Sb2Se2Te (R-3m) by DFT-LDA (remark: doubtful: it includes the strain energy of another functional's geometry) => ΔHf -0.2 eV/atom
potassium gold phosphide K2AuP (Cmcm) by PBE+D3(BJ) => ΔHf -0.5 eV/atom